crystal & space group & case & functional & result \\
\hline
ReFe3(0001) surface & #194 & 8.1 Å film & PBE & density of states within about 0.2 eV of the Fermi level 1.181 states/eV per atom; spin polarisation near the Fermi level -1.95 %; largest spin moment on one atom 1.636 μB \\
Co2Ni2Cu & R-3m & (10-11) surface, 4.2 Å film & MACE-MPA-0 (machine-learned potential) & surface energy 2.28 J/m2 \\
CaPbB4C4 & #97 & - & PBE & calculated smallest direct gap 1.141 eV \\
MoNiP2 & #164 & neutral P on the Mo site, under +0.8% of biaxial strain in the (0001) plane (on the ordered crystal's own axes), 36-atom cell & PBEsol & density of states within about 0.4 eV of the Fermi level 0.364 states/eV per atom \\
Sn5S3Se7 & P3m1 & - & LDA & calculated widest gap near the Fermi level 0.437 eV; calculated gap between filled and empty levels 0.437 eV \\
Ti2GeSi3 & #3 & Bi-for-Ge substitution (site 1 of 2), 1 in 6 & r²SCAN & lattice constant a 4.875 Å; lattice constant b 8.415 Å; lattice constant c 4.955 Å; mean distance from the doped site to its 10 nearest neighbours 2.822 Å; change in volume per atom 2.400 % \\
RhCo(11-20) surface & #187 & 4.0 Å film & revPBE & magnetic moment 1.47 μB/atom \\
rock-salt ZrN & Fm-3m & (001) surface, 15.9 Å film & r²SCAN & density of states within about 0.2 eV of the Fermi level 0.326 states/eV per atom \\